Simulation summary

According to r²SCAN+rVV10, the etch step COF2(g) → COF (on 1 Ge) + F (on 1 Ge) (COF2 breaking its C-F bond) on (100)-oriented germanium with a bare surface of tilted dimers in p(2×2) periodicity (1.28 nm² cell) has a scissile F–C bond length in the transition structure of 1.64 angstrom and a TS imaginary frequency (lower bound) of 252 cm-1.
According to r²SCAN+rVV10, the etch step COF2(g) → COF (on 1 Ga and 1 N) + F (on 1 Ga) (COF2 breaking its C-F bond) on adsorbate-free GaN(101̄0) (0.99 nm² cell) (remark: the saddle covers only a later part of the step) has a scissile F–C bond length in the transition structure of 1.66 angstrom and a TS imaginary frequency (lower bound) of 262 cm-1.
According to r²SCAN+rVV10, the etch step CHF3(g) → CHF2 (on 1 Mg and 1 O) + F (on 1 Mg) (CHF3 breaking its C-F bond) on adsorbate-free MgO(100) (1.41 nm² cell) has a scissile F–C bond length in the transition structure of 1.83 angstrom and a TS imaginary frequency (lower bound) of 440 cm-1.
At the r²SCAN+rVV10 level, the etch step CF4(g) → CF2 (on 1 O) + 2 F (each on 1 Al) (CF4 breaking its C-F bond) on α-Al₂O₃ (0001), clean surface (1.37 nm² cell) shows a r(F-C) at the TS, bond broken of 2.37 angstrom and a lower bound on the magnitude of the transition-state imaginary frequency of 174 cm-1.
At the r²SCAN+rVV10 level, the etch step CF4(g) → CF3 (on 1 Pd) + F (on 3 Pd) (CF4 breaking its C-F bond) on clean Pd(111) surface (1.05 nm² cell) (remark: r2SCAN+rVV10's magnetism here may be an artefact) shows a r(F-C) at the TS, bond broken of 2.20 angstrom and a lower bound on the magnitude of the transition-state imaginary frequency of 186 cm-1.